compound & case & theory & remark & ΔE_ads of the pre-reaction complex (negative when bound) [eV] \\
\hline
α-cristobalite SiO2(101) with 4.9 single silanols per nm² & reaction O-InMe2* + H2O2 → O-InMe(OMe)* + H2O (oxidant's insertion; following O-H* + InMe3 → O-InMe2* + CH4; the grafted In is bonded to one O and one OH of the surface), 1.63 nm² cell & HSE06-D3(BJ)//r²SCAN+rVV10 with a CCSD(T) cluster correction & not checked against measurements & -0.84 \\